Calculated properties

[r²SCAN] hexagonal zinc oxide (No. 186), substitutional Hg solute on the Zn site at the (0001) growth fault (I1), charge 0 (remark: not checked against measurements): segregation energy (on the site nearest the fault plane, negative if bound) = -0.037 eV, change in the fault energy per 1% of sites (estimated for a dilute random solution) = -0.3 mJ/m²
[r2SCAN (VASP)] GaAs (F-43m), interstitial Na at the coherent twin boundary on (111), a rotation twin, charge +1 (remark: not checked against measurements; uncertain by about 0.005 eV from the potential step across the fault): segregation energy (on the lowest site in the fault, negative if bound, from the side of the polar fault on which the guest's energy is lower) = -0.434 eV
[r2SCAN (VASP)] cubic gallium phosphide (No. 216), arsenic on a phosphorus site at a coherent twin boundary (CTB) on (111), a rotation twin, charge 0 (remark: not checked against measurements): segregation energy (on the site nearest the fault plane, negative if bound) = -0.010 eV
[r²SCAN] Rh (Fm-3m), Pd on Rh's site at the intrinsic stacking fault on (111) (remark: not checked against measurements): segregation energy (on the site nearest the fault plane, negative if bound) = -0.037 eV
[PBEsol on rescaled r2SCAN geometries (VASP)] cubic ruthenium (No. 225), Ru-site Al at the (111) ISF (remark: not checked against measurements; the reference site may not be converged): segregation energy (on the site nearest the fault plane, negative if bound) = 0.318 eV, segregation energy (on the lowest site near the fault, negative if bound) = -0.080 eV
[PBEsol on r2SCAN geometries] cubic tantalum (No. 229), silicon on a tantalum site at a coherent twin boundary (CTB) on (112), after sliding sideways from the ideal structure (remark: not checked against measurements): segregation energy (on the site nearest the fault plane, negative if bound) = -0.201 eV
[r²SCAN] hexagonal hafnium (No. 194), niobium on a hafnium site at an I2-type (0001) stacking fault (remark: not checked against measurements): segregation energy (on the site nearest the fault plane, negative if bound) = -0.182 eV
[PBEsol on r2SCAN geometries] hexagonal gallium nitride (No. 186), In substituting for Ga at a prismatic stacking fault (PSF) on (112̄0), with a shift of 1/2[1-101], charge 0 (remark: not checked against measurements): segregation energy (on the site nearest the fault plane, negative if bound) = -0.116 eV
[HSE06 on r2SCAN geometries (VASP)] Si (Fd-3m), Pb on Si's site at the extrinsic stacking fault on (111), charge 0 (remark: not checked against measurements): segregation energy (on the site nearest the fault plane, negative if bound) = -0.004 eV, segregation energy (on the lowest site near the fault, negative if bound) = -0.068 eV
[BEEF-vdW on rescaled rev-vdW-DF2 geometries] S in place of one Si atom 1.5 Å below the Si-terminated IrSi(011) surface, axes b < a < c, S relaxes off the site (remark: the same calculation in rev-vdW-DF2 missed its lab check on pure metals; reference state: a whole plane shifted sideways, so it may depend on the slab's size): segregation energy (from the like site 4.5 Å deep, negative if this site is favored) = -0.51 eV
[HSE06 on r2SCAN geometries] ZnSe (F-43m), I on Se's site at the coherent twin boundary on (111), a rotation twin, charge +1 (remark: not checked against measurements): segregation energy (on the site nearest the fault plane, negative if bound, from the side of the polar fault on which the guest's energy is lower) = -0.008 eV
[PBEsol on r2SCAN geometries] cubic copper (No. 225), substitutional Pb on the Cu site at the maximum of the generalized stacking fault energy (GSFE) curve for 1/6[112̄] slip on the (111) plane (remark: not checked against measurements): segregation energy (on the site nearest the fault plane, negative if bound) = -0.195 eV
[RPBE on r2SCAN geometries] cubic tungsten (No. 229), aluminum on a tungsten site at a coherent twin boundary (CTB) on (112) (remark: not checked against measurements): segregation energy (on the site nearest the fault plane, negative if bound) = 0.088 eV, segregation energy (on the lowest site near the fault, negative if bound) = -0.142 eV
[r²SCAN] Zr (P63/mmc), Nb on Zr's site at the I2 stacking fault on (0001) (remark: not checked against measurements): segregation energy (on the site nearest the fault plane, negative if bound) = -0.132 eV
[rev-vdW-DF2] single gallium atom substituted into the molybdenum lattice 1.4 Å beneath the (100) face (remark: this method missed its lab check on pure metals; reference state: run without spin, though it may be magnetic): segregation energy (from the like site 4.6 Å deep, negative if this site is favored) = 0.07 eV
[rev-vdW-DF2] one phosphorus atom incorporated on the tantalum sublattice of TaSi₂ at 3.3 Å below the silicon-terminated (101̄2) face, P relaxes off the site (remark: this method missed its lab check on pure metals; metastable, as a structure with a displaced host atom lies lower; reference state: metastable, as a structure with a displaced host atom lies lower): segregation energy (from the like site 4.2 Å deep, negative if this site is favored) = -0.48 eV
[PBEsol on r2SCAN geometries] cubic cadmium telluride (No. 216), Te-site F at the (111) ISF, charge +1 (remark: not checked against measurements): segregation energy (on the site nearest the fault plane, negative if bound, from the side of the polar fault on which the guest's energy is lower) = -0.017 eV, segregation energy (on the lowest site near the fault, negative if bound, from the side of the polar fault on which the guest's energy is lower) = -0.020 eV
[PBEsol on r2SCAN geometries] cubic silver (No. 225), substitutional Zr on the Ag site at the maximum of the generalized stacking fault energy (GSFE) curve for 1/6[112̄] slip on the (111) plane (remark: not checked against measurements): segregation energy (on the site nearest the fault plane, negative if bound) = 0.003 eV, segregation energy (on the lowest site near the fault, negative if bound) = 0.006 eV
[r²SCAN] cubic iridium (No. 225), gold on an iridium site at a coherent twin boundary (CTB) on (111) (remark: not checked against measurements): segregation energy (on the site nearest the fault plane, negative if bound) = -0.116 eV
[r²SCAN] cubic ruthenium aluminide (No. 221), Mg_Al at the unstable stacking fault (USF) of the [001](110) slip system (remark: not checked against measurements; this method probably overstates the magnetism; the straight path's top, though a path that relaxes sideways is lower): segregation energy (on the site nearest the fault plane, negative if bound) = -0.148 eV, segregation energy (on the lowest site near the fault, negative if bound) = -0.189 eV
[PBEsol on rescaled r2SCAN geometries (VASP)] cubic indium arsenide (No. 216), In-site Ga at the (111) ISF, charge 0 (remark: not checked against measurements): segregation energy (on the site nearest the fault plane, negative if bound) = 0.017 eV, segregation energy (on the lowest site near the fault, negative if bound) = 0.000 eV
[RPBE on r2SCAN geometries] cubic titanium nitride (No. 225), Ga substituting for Ti at the cation-centred (111) coherent twin boundary (remark: not checked against measurements): segregation energy (on the site nearest the fault plane, negative if bound) = 0.675 eV, segregation energy (on the lowest site near the fault, negative if bound) = -0.095 eV
[PBEsol on rescaled r2SCAN geometries (VASP)] cubic scandium trialuminide (No. 221), substitutional Ga on the Al sublattice at an anti-phase boundary on (111), with a shift of 1/2[1-10] (remark: not checked against measurements): segregation energy (on the site nearest the fault plane, negative if bound) = 0.004 eV, segregation energy (on the lowest site near the fault, negative if bound) = -0.025 eV
[HSE06 on r2SCAN geometries] cubic gallium antimonide (No. 216), zinc on a gallium site at a coherent twin boundary (CTB) on (111), a rotation twin, charge -1 (remark: not checked against measurements): segregation energy (on the site nearest the fault plane, negative if bound, from the side of the polar fault on which the guest's energy is lower) = 0.013 eV, segregation energy (on the lowest site near the fault, negative if bound, from the side of the polar fault on which the guest's energy is lower) = 0.008 eV
[BEEF-vdW on rescaled rev-vdW-DF2 geometries] one tin atom incorporated in delta-phase Ni₂Si at the silicon lattice site 3.1 Å below the (100) surface terminated by nickel, axes b < a < c (remark: the same calculation in rev-vdW-DF2 missed its lab check on pure metals): segregation energy (from the like site 3.5 Å deep, negative if this site is favored) = 0.04 eV
[rev-vdW-DF2] Br_Mo defect 3.1 Å beneath the Si-terminated surface of tetragonal MoSi₂(112), Br relaxes off the site (remark: this method missed its lab check on pure metals; metastable, as a structure with a displaced host atom lies over 1 eV lower; reference state: metastable, as a structure with a displaced host atom lies lower): segregation energy (from the like site 5.0 Å deep, negative if this site is favored) = -1.15 eV
[r²SCAN] cubic aluminum (No. 225), substitutional Mg on the Al site at the maximum of the generalized stacking fault energy (GSFE) curve for 1/6[112̄] slip on the (111) plane (remark: not checked against measurements): segregation energy (on the site nearest the fault plane, negative if bound) = -0.055 eV, change in the fault energy per 1% of sites (estimated for a dilute random solution) = -2.6 mJ/m²
[rev-vdW-DF2] W in place of one Ti atom 2.2 Å below the Ti(0001) surface (remark: this method missed its lab check on pure metals; magnetic, but relaxed without spin; reference state: magnetic, but relaxed without spin): segregation energy (from the like site 4.5 Å deep, negative if this site is favored) = -0.07 eV
[r2SCAN (VASP)] hexagonal silicon carbide (No. 186), substitutional V on the Si site at the (4,1) stacking fault on the (0001) plane, 4H polytype, Zhdanov numbers counted towards the Si face, charge +1 (remark: not checked against measurements; uncertain by about 0.005 eV from the potential step across the fault): segregation energy (on the site nearest the fault plane, negative if bound, from the bulk's cubic site, from the side of the polar fault on which the guest's energy is lower) = 0.085 eV, segregation energy (on the lowest site near the fault, negative if bound, from the bulk's cubic site, from the side of the polar fault on which the guest's energy is lower) = 0.002 eV
[r2SCAN+rVV10 on rescaled rev-vdW-DF2 geometries] CoSi(100) slab with one Al atom substituted at the Si site 3.0 Å below its Co/Si-terminated surface (remark: the same calculation in rev-vdW-DF2 missed its lab check on pure metals; the slab may have a lower magnetic state): segregation energy (from the like site 4.4 Å deep, negative if this site is favored) = 0.02 eV
[r2SCAN+rVV10 on rescaled rev-vdW-DF2 geometries] S_Si in RhSi(011) (MnP type, Si termination, depth 2.6 Å), axes b < a < c (remark: the same calculation in rev-vdW-DF2 missed its lab check on pure metals; reference state: run without spin, though it may be magnetic): segregation energy (from the like site 4.2 Å deep, negative if this site is favored) = 0.42 eV
[PBEsol on r2SCAN geometries] hexagonal aluminum nitride (No. 186), magnesium on an aluminum site at an I2-type (0001) stacking fault, charge -1 (remark: not checked against measurements): segregation energy (on the site nearest the fault plane, negative if bound, from the side of the polar fault on which the guest's energy is lower) = 0.283 eV, segregation energy (on the lowest site near the fault, negative if bound, from the side of the polar fault on which the guest's energy is lower) = 0.089 eV